Calculated properties

Crystal & Symmetry & Theory & Result \\
\hline
Ta$_{12}$Re$_{4}$CuS$_{4}$ & P-42m, no. 111 & r²SCAN & ρ 14.71 g/cm3; signed distance to the hull of all other phases (positive above) 170 meV/atom; E$_{coh}$ 7.13 eV per atom; D(E$_{F}$) 0.71 per eV per atom \\
Lu$_{2}$ZnSe$_{4}$ & P-3m1, no. 164 & r2SCAN+rVV10 & ρ 6.82 g/cm3; signed distance to the hull of all other phases (positive above) 39 meV/atom; E$_{coh}$ 4.79 eV per atom \\
LaLuTeO$_{6}$ & P2$_{1}$2$_{1}$2$_{1}$, no. 19 & r²SCAN & ρ 7.07 g/cm3; signed distance to the hull of all other phases (positive above) -9 meV/atom; E$_{coh}$ 5.82 eV per atom \\
MgPd$_{2}$Zn & I4/mmm, no. 139 & r²SCAN & ρ 8.56 g/cm3; signed distance to the hull of all other phases (positive above) -6 meV/atom; E$_{coh}$ 3.51 eV per atom; D(E$_{F}$) 0.21 per eV per atom \\
KCu$_{5}$S$_{3}$ & C2/c, no. 15 & r²SCAN & ρ 4.70 g/cm3; E$_{coh}$ 3.67 eV per atom; D(E$_{F}$) 0.064 per eV per atom \\
LaSc$_{12}$Zr$_{3}$N$_{16}$ & I4/mmm, no. 139 & r²SCAN & ρ 5.10 g/cm3; signed distance to the hull of all other phases (positive above) 64 meV/atom; E$_{coh}$ 6.63 eV per atom; D(E$_{F}$) 0.13 per eV per atom \\
Ca$_{2}$GaAlO$_{5}$ & Ima2, no. 46 & r²SCAN & ρ 4.11 g/cm3; signed distance to the hull of all other phases (positive above) -2 meV/atom; E$_{coh}$ 5.73 eV per atom \\
Sr2ZrTiO6 & P21/c & r²SCAN & ρ 5.28 g/cm3; signed distance to the hull of all other phases (positive above) 13 meV/atom; E$_{coh}$ 6.61 eV per atom \\